{"formula": "Cs3RbCu2P2", "sg": "Pm", "xc": "r²SCAN+D3(BJ)", "conduction-band effective mass [mₑ]": 0.41}
{"formula": "Pb2ZnO3", "sg": "Immm", "xc": "r²SCAN", "conduction-band effective mass [mₑ]": 0.24}
{"formula": "BaV2F6", "sg": "P-31m", "xc": "r²SCAN", "remark": "not the ground state", "conduction-band effective mass [mₑ]": 0.55}
{"formula": "CaAg2SiS3Se", "sg": "P1", "xc": "rev-vdW-DF2", "conduction-band effective mass [mₑ]": 0.24}
{"formula": "BaNaN", "sg": "I4mm", "xc": "HSE", "conduction-band effective mass [mₑ]": 0.22}
{"formula": "Ga2AlB2N5", "sg": "R3m", "xc": "GGA-PBEsol", "conduction-band effective mass [mₑ]": 0.41}
{"formula": "LiCuGa2Se4", "sg": "I-42m", "xc": "GGA-PBEsol", "conduction-band effective mass [mₑ]": 0.10}
{"formula": "CsInO2", "sg": "R-3m", "xc": "r²SCAN", "conduction-band effective mass [mₑ]": 0.31}
{"formula": "Ga5P2As2Sb", "sg": "R3m", "xc": "HISS", "conduction-band effective mass [mₑ]": 0.13}
{"formula": "CsBa2TaO5", "sg": "Immm", "xc": "HLE16", "remark": "doubtful", "conduction-band effective mass [mₑ]": 1.32}
{"formula": "NaGaGeO4", "sg": "I-4", "xc": "DFT-LDA", "conduction-band effective mass [mₑ]": 0.39}
{"formula": "CsPbBr2Cl", "sg": "Cmc21", "xc": "GGA-PBEsol", "conduction-band effective mass [mₑ]": 0.58}